DFT results

According to DFT-r2SCAN, S on As's site in zinc-blende GaAs in F-43m (charge +1, atom: As with 4 Ga at 2.44 to 2.47 Å, 4.0 Å from the defect) has a Bader charge of As (ground state) of -0.66 e and a change in the Bader charge of As (from the perfect crystal) of 0.01 e.